PBEsol+SOC gives LiCo3C [Pm-3m] an electronic density of states near the Fermi level (within about 0.2 eV) of 1.002 states/eV per atom, a maximum local spin moment of 0.716 μB and a maximum absolute site-resolved orbital moment m_orb of 0.096 μB.
LDA gives CoSn2 [No. 140] an electronic density of states near the Fermi level (within about 0.2 eV) of 0.530 states/eV per atom.
r2SCAN gives Nb3Fe2Cu [P4/mmm] (on the lattice of Hf3Fe2Cu) an electronic density of states near the Fermi level (within about 0.2 eV) of 0.979 states/eV per atom, a spin polarisation of the electronic states near the Fermi level of 19.11 % and a maximum local spin moment of 2.112 μB.
LDA gives TaNTe [P4/nmm] (on the lattice of UNTe) (remark: doubtful: it relaxed to a cell whose proportions differ from the given one's by over 8%) an electronic density of states near the Fermi level (within about 0.2 eV) of 0.458 states/eV per atom.
LDA gives Ru2CoAl3 [Cmmm] an electronic density of states near the Fermi level (within about 0.2 eV) of 0.766 states/eV per atom.
r2SCAN-L gives CdCuO2 [No. 122] an electronic density of states near the Fermi level (within about 0.2 eV) of 0.412 states/eV per atom, a spin polarisation of the electronic states near the Fermi level of -82.24 % and a maximum local spin moment of 0.597 μB.
LDA predicts that W2GaC [No. 194] has an electronic density of states near the Fermi level (within about 0.2 eV) of 0.543 states/eV per atom.
HSE12s gives SrRu2Ga5 [No. 71] an electronic density of states near the Fermi level (within about 0.2 eV) of 0.427 states/eV per atom.
PBEsol predicts that Sc2MnRh3 [No. 65] has an electronic density of states near the Fermi level (within about 0.2 eV) of 0.329 states/eV per atom, a spin polarisation of the electronic states near the Fermi level of 30.60 % and a maximum local spin moment of 3.690 μB.
TPSS gives TaN [No. 186] an electronic density of states near the Fermi level (within about 0.2 eV) of 0.186 states/eV per atom and an E − E(WC-type) of 479.2 meV/atom.
PBEsol gives AlTi2BiO6 [No. 107] an electronic density of states near the Fermi level (within about 0.2 eV) of 0.386 states/eV per atom, a spin polarisation of the electronic states near the Fermi level of -3.84 % and a maximum local spin moment of 0.647 μB.
PBEsol predicts that ScRhPtSn [No. 119] (+4.5% isotropic strain within the (110) plane) has an electronic density of states near the Fermi level (within about 0.2 eV) of 0.506 states/eV per atom, a Fermi-surface average of vF of 2.637 10⁵ m/s, a strain-induced change in total energy of 66.91 meV/atom and a direction-averaged in-plane stress σip (positive for tension) of 13.40 GPa.
r2SCAN gives Nb8Mn [No. 139] an electronic density of states near the Fermi level (within about 0.2 eV) of 1.138 states/eV per atom.
r2SCAN gives V4Mo3Ir2 [No. 164] (at a pressure of 8 GPa) an electronic density of states near the Fermi level (within about 0.2 eV) of 0.837 states/eV per atom.
r2SCAN gives Sn7Si [Cm] an electronic density of states near the Fermi level (within about 0.2 eV) of 0.041 states/eV per atom.
WC predicts that Zr3NbTi2Ge4 [Amm2] (-1.6% biaxial strain in the (100) plane) has an electronic density of states near the Fermi level (within about 0.2 eV) of 0.875 states/eV per atom.